Computed values

TaIn3 (P4/mmm) by PET-OMAD-S (machine-learned potential) -> atomic volume 21.3 Å3/atom
4H-SiC, B_C (site 1 of 2), 1/16 substitution by GFN1-xTB (tight binding) -> computed largest eigenvalue gap in the neighborhood of the Fermi level 1.791 eV, computed E_LUMO − E_HOMO 0.000 eV [experimental value: undoped SiC (4H, P63mc): band gap 3.3 eV (approximate)]
triclinic O8 W3 Zr1 (P1) by GGA-PBE -> electronic density of states near the Fermi level (within about 0.4 eV) 0.431 states/eV per atom
trigonal Cd1 Hg1 Se1 Te1 (P3m1), (112̄0) surface plane, film 9.1 angstroms in thickness by PBEsol+D3(BJ) -> EA 4.09 eV
B20 NiSi (P2₁3), (001) surface plane, film 11.3 angstroms in thickness by GGA-PBE -> surface energy 0.80 J/m^2
hexagonal Na3Sb (P63/mmc), (10-10) surface, 13.9 Å film by DFT-LDA (remark: doubtful: it includes the strain energy of another functional's geometry) -> surface energy 0.68 J/m^2
Ba4Sr (I4/m), (100) surface, 16.2 Å film by r2SCAN meta-GGA -> electronic density of states near the Fermi level (within about 0.2 eV) 1.193 states/eV per atom
orthorhombic Hf1 O2 (Pbca), (001) surface plane, film 10.1 angstroms in thickness by r2SCAN meta-GGA -> EA 3.70 eV [experimental value: Hf1 O2 (phase not stated): electron affinity 2.7 eV]
In1 P1, neutral Cuᵢ, P-rich limit, 32-atom supercell by GGA-PBE -> formation enthalpy 1.65 eV
Al2PAs (R3m), (11-20) surface, 15.8 Å film by r2SCAN meta-GGA (remark: doubtful: it includes the strain energy of another functional's geometry) -> surface energy 0.94 J/m^2
orthorhombic Cd4 Sb1 Se5 Te2 Zn4 (Pmm2), dopants on mutually distant sites by r²SCAN+D3(BJ) (remark: doubtful) -> total spin moment ms of the cell 0.250 μ_B, maximum spin magnetic moment on a single atom 0.028 μ_B
orthorhombic Cs1 O2 Rb1 (Imm2), (100) surface plane, film 10.5 angstroms in thickness by PBE+D3 -> EA 1.07 eV
orthorhombic Mo1 O6 W1 (Amm2) by LDA (VWN) (remark: doubtful: it includes the strain energy of another functional's geometry) -> ΔH_mix relative to WO₃ (Cmcm) and MoO₃ (Cmcm) 0.947 meV per atom
tetragonal C2 Ge1 Si3 (I4̄m2), P_Ge, 1/5 substitution by DFT-LDA -> substitution energy -0.82 eV
trigonal Al2 As3 In2 N1 (P3m1) by PET-OMat-S (machine-learned potential) -> atomic volume 22.8 Å3/atom
tetragonal Cu2 La1 Si2 (I4/mmm), (100) surface plane, film 4.1 angstroms in thickness by GGA-PBEsol -> electronic density of states near the Fermi level (within about 0.2 eV) 0.411 states/eV per atom